First-principles data

HISS run on an O vacancy near the interface of orthorhombic Hf0.5Zr0.5O2(100) on amorphous SiO2, 0.4 Å into the orthorhombic Hf0.5Zr0.5O2 from interface 2, at a site bonded to 1 Hf + 1 Zr (remark: one site in one model; a metastable level in HSE06; the same calculation in HSE06 missed its lab check) finished: (+2/+1) charge transition level above the VBM of orthorhombic Hf0.5Zr0.5O2 = 5.28 eV, (+1/0) charge transition level above the VBM of orthorhombic Hf0.5Zr0.5O2 = 5.21 eV